[DFT-r2SCAN] Mg5Zr (C2/m, monoclinic): compression modulus = 47 GPa